First-principles data

- Ag(111) with 0.9×10¹⁴ Br/cm² on its terrace, etch step *Ag + *Br → AgBr(g) (the Ag is an adatom, and takes Br from the terrace), periodic surface cell, 1.15 nm² in area: rev-vdW-DF2//r2SCAN+rVV10 (remark: not checked against measurements; the saddle may be that of another motion) E_a 0.06 eV, barrier for the reverse step, starting from the adsorbed products 0.05 eV, E_a,overall (largest rise from any state to a later one, incl. desorption) 2.06 eV
- Si(111) with a single hydrogen atom chemisorbed on each first-layer silicon atom, etch step (*Si)3SiBr + HBr(g) → (*Si)2SiBr2 + *SiH (HBr breaking the Si-Si back bond), simulation box with 1.15 nm² in-plane area: r2SCAN+rVV10 (remark: this method missed its lab check on barriers; a higher saddle may lie on the way; a lower path may exist; other bonds change too) reaction barrier measured from the adsorbed initial state 1.98 eV, barrier height relative to the separated reactants 1.79 eV, reverse activation energy from an intermediate 1.67 eV
- amorphous SiO2 with 4.1 × 10¹⁴ F atoms/cm², reaction BuSH → SBu* + H* (by S-H scission, opening one of the surface's Si-O bonds; BuSH = butanethiol), 1.45 nm² of surface per supercell: HSE06-D3(BJ)//r2SCAN+rVV10 (remark: r2SCAN+rVV10 missed its lab check on barriers; an unconfirmed saddle; one patch of a glass that a learned potential made; the slab has a lower form) energy barrier with respect to the adsorbed state 1.69 eV, TS energy relative to separated reactants 0.96 eV
- TiN(100) surface, no adsorbates or surface termination groups, reaction SiMe3Cl → SiMe3* + Cl* (dissociative adsorption), slab model with a 1.16 nm² lateral cell: RPBE//r2SCAN+rVV10 (remark: r2SCAN+rVV10 missed its lab check on barriers; its electronic state is in doubt) activation energy with respect to the adsorbed reactant 1.03 eV, transition state energy with respect to the isolated reactants 1.40 eV, backward reaction barrier 0.95 eV, overall reaction barrier, maximum energy rise from any state to a subsequent state 1.40 eV
- Si0.5Ge0.5(100)-(2×1) surface, each dimer atom capped by one Cl, etch step (*Ge)(*Si)SiCl2 + HCl(g) → (*Si)SiCl3 + *GeH (HCl breaking the Si-Ge back bond; once the site has reacted with 1 Cl2), periodic surface cell, 1.22 nm² in area: r2SCAN+rVV10 (remark: this method missed its lab check on barriers; a lower path may exist; includes the strain of a crowded layer; one random arrangement of the alloy) reaction barrier with respect to the adsorbed reactant 1.69 eV, TS energy relative to separated reactants 1.51 eV, overall activation energy, taken as the largest climb from any state to a later one 1.69 eV
- AlN(0001) with adsorbed H, reaction SiH4(g) + H* → SiH3* + H2(g) (exchange with a surface group; the molecule's H atom bonds to the surface group's H atom, and the rest of the molecule stays on the surface) at a surface Al atom, H coverage of 3/4 monolayer, surface supercell of 1.00 nm²: RPBE//r2SCAN+rVV10 (remark: not checked against measurements) activation energy with respect to the adsorbed reactant 1.12 eV, transition state energy with respect to the isolated reactants 0.80 eV, ΔE‡_rev (adsorbed products) 0.94 eV
- amorphous HfO2 with 6.7 OH per nm², reaction O-H* + MoO2Br2 → O-MoOBr2(OH)*, 1.19 nm² cell: ωB97M-V//r2SCAN+rVV10 (remark: r2SCAN+rVV10 missed its lab check on barriers; one patch of a glass that a learned potential made) energy barrier with respect to the adsorbed state 0.68 eV, TS energy relative to separated reactants -1.37 eV
- amorphous ZrSiO4, reaction Zr-O + H2O → Zr-OH + H-O of one molecule with one Zr-O bond, at one 2.02 Å bond picked for a low product, with the attacked Zr bonded to 6 O, and the leaving O to 3 Zr at angles of 92° and 159° to the bond: rev-vdW-DF2 on r2SCAN+rVV10 geometries (remark: barely checked against measurements; a learned potential made the glass; other bonds change too; probably about 0.2 eV too low, to judge by coupled cluster on molecules; the search is unsure in glasses with a metal; includes the molecule's move from another atom, where it may react more easily; the attacked bond doesn't fully break; a higher saddle may lie on the way) activation energy relative to the molecule's lowest-energy state next to the bond 1.84 eV
- amorphous Si3N4 with 4.3 NH2 and 4.3 NH per nm², etch step (*N)3Si(NH2) + HF(g) + H2O(g) → (*N)2SiF(NH2) + *NH + H2O(g) (HF breaking the Si-N back bond, with H2O as the proton's relay), at the Si that starts bonded to N at 1.72, N at 1.75, N at 1.77 and N at 1.77 Å, whose 1.77 Å bond breaks, 1.16 nm² cell: rev-vdW-DF2//r2SCAN+rVV10 (remark: r2SCAN+rVV10 missed its lab check on barriers; a lower path may exist; its edge-sharing tetrahedra may be unusually reactive; one patch of a glass that a learned potential made; one site of one small amorphous model; the surface is metastable, as it has a lower form) reaction barrier measured from the adsorbed initial state 1.64 eV, barrier height relative to the separated reactants 0.33 eV, ΔE‡_rev (adsorbed products → TS) 1.78 eV
- amorphous Al2O3 with 7.2 OH/nm², reaction OH* + EtSH → SEt* + H2O (EtSH = ethanethiol), 1.11 nm² of surface per supercell: ωB97M-V//r2SCAN+rVV10 (remark: r2SCAN+rVV10 missed its lab check on barriers; an unconfirmed saddle; one patch of a glass that a learned potential made; other bonds change too; the slab has a lower form) energy barrier with respect to the adsorbed state 0.80 eV, TS energy relative to separated reactants -0.06 eV
- otherwise H-covered Ge(110), reaction SiH3* → SiH* + H2(g) (elimination from an adsorbed fragment; the group's H leaves with one of its own H atoms) at two bonded surface atoms (Ge-SiH3 and Ge-H), 1.36 nm² cell: ωB97M-V//r2SCAN+rVV10 (remark: not checked against measurements; the saddle covers only part of the step) E_a 2.28 eV, ΔE‡_rev (adsorbed products) 0.16 eV
- clean α-MoO3(010) surface, ligand transfer O* + COF2 → O-COF* + F*, which hands F to a top Mo atom (originally bonded to 6 O), periodic surface cell, 1.29 nm² in area: r2SCAN+rVV10 (remark: not checked against measurements; the slab may be too thin) reaction barrier with respect to the adsorbed reactant 1.50 eV, TS energy relative to separated reactants 1.19 eV, backward reaction barrier 1.08 eV, overall activation energy, taken as the largest climb from any state to a later one 1.50 eV
- adsorbate-free anatase TiO2(001), etch step F2(g) → F (on 1 O and 2 Ti) + F (on 1 Ti) (F2 breaking its F-F bond), periodic surface cell, 1.28 nm² in area: r2SCAN+rVV10 (remark: not checked against measurements; no saddle was found) activation barrier relative to the initial state 0.00 eV
- clean Ta(110), reaction Ru(dmbd)(CO)3 → Ru(dmbd)(CO)2* + CO* (dissociative adsorption; dmbd = 2,3-dimethylbutadiene), slab model with a 1.23 nm² lateral cell: rev-vdW-DF2//r2SCAN+rVV10 (remark: r2SCAN+rVV10 missed its lab check on barriers) activation energy with respect to the adsorbed reactant 0.35 eV, transition state energy with respect to the isolated reactants -6.49 eV, backward reaction barrier 0.71 eV
- hydroxylated monoclinic ZrO2(-111) facet bearing 4.5 bridging OH groups per square nanometer, reaction MoCl5 → MoCl4* + Cl*, 1.33 nm² of surface per supercell: HSE06-D3(BJ)//r2SCAN+rVV10 (remark: r2SCAN+rVV10 missed its lab check on barriers; an unconfirmed saddle; includes a rearrangement of the surface; other bonds change too; the saddle may be that of another motion) energy barrier with respect to the adsorbed state 0.38 eV
- disordered RuO2 on Ru(0001) with an OH density of 3.8 nm⁻² (ruthenium native-oxide model), reaction aniline → NHPh* + H* (by N-H scission), 1.57 nm² of surface per supercell: optB88-vdW//r2SCAN+rVV10 (remark: r2SCAN+rVV10 missed its lab check on barriers; its electronic state is in doubt; one patch of a glass that a learned potential made) energy barrier with respect to the adsorbed state 1.22 eV, TS energy relative to separated reactants -0.56 eV